{"compound": "clean Ru(0001)", "system": "tricarbonyl(trimethylenemethane)ruthenium adsorbed on a full inhibitor layer of butanethiol (bound by BuSH → C4H9S* + ½ H2; 5.7 per nm²), less one molecule per cell,, 1.57 nm² cell", "method": "r²SCAN+rVV10", "remark": "the adsorbed precursor has a lower state, perhaps behind a barrier", "min. d(H···H) between adsorbate and inhibitor [Å]": 2.17, "height of the precursor's Ru relative to the undisturbed layer's topmost non-H atom [Å]": 2.1, "total Bader charge of the adsorbed molecule [e]": -0.01}
{"compound": "clean Cu(111)", "system": "(cyclopentadienyl)tris(dimethylamido)hafnium adsorbed on a full inhibitor layer of 1-octanethiol (bound by OctSH → C8H17S* + ½ H2; 6.1 per nm²), 1.48 nm² cell", "method": "r²SCAN+rVV10", "min. d(H···H) between adsorbate and inhibitor [Å]": 2.30, "height of the precursor's Hf relative to the undisturbed layer's topmost non-H atom [Å]": 4.5, "total Bader charge of the adsorbed molecule [e]": 0.01}
{"compound": "non-crystalline HfO2 with 6.7 surface OH groups per square nanometer", "system": "(cyclopentadienyl)tris(dimethylamido)hafnium adsorbed on a full inhibitor layer of ethanol (bound by EtOH + OH* → C2H5O* + H2O; 5.9 per nm²), less one molecule per cell,, 1.19 nm² cell", "method": "r²SCAN+rVV10", "remark": "one patch of a glass that a learned potential made", "min. d(H···H) between adsorbate and inhibitor [Å]": 2.16, "height of the precursor's Hf relative to the undisturbed layer's topmost non-H atom [Å]": 0.7, "total Bader charge of the adsorbed molecule [e]": 0.01}
{"compound": "clean W(110)", "system": "bis(tert-butylimido)bis(dimethylamido)molybdenum adsorbed on a full inhibitor layer of acetic acid (bound by AcOH → C2H3O2* + ½ H2; 7.4 per nm²), 1.48 nm² cell", "method": "r²SCAN+rVV10", "min. d(H···H) between adsorbate and inhibitor [Å]": 2.27, "height of the precursor's Mo relative to the undisturbed layer's topmost non-H atom [Å]": 4.7, "total Bader charge of the adsorbed molecule [e]": 0.01}
{"compound": "amorphous Si3N4, surface groups: 4.3 NH2/nm² + 4.3 NH/nm²", "system": "(cyclopentadienyl)tris(dimethylamido)hafnium adsorbed on a full inhibitor layer of butanoic acid (bound by nPrCOOH + NH2* → C4H7O2* + NH3; 4.3 per nm²), 1.16 nm² cell", "method": "r²SCAN+rVV10", "remark": "one patch of a glass that a learned potential made; the slab has a lower form", "min. d(H···H) between adsorbate and inhibitor [Å]": 2.11, "height of the precursor's Hf relative to the undisturbed layer's topmost non-H atom [Å]": 1.7, "total Bader charge of the adsorbed molecule [e]": 0.03}